At the N12 level, monoclinic BaSrAu2Sn in Cm (remark: doubtful: it includes the strain energy of another functional's geometry) shows an energy per atom referenced to the Imm2-ordered phase with 100% unlike pairs of -2.483 meV/atom.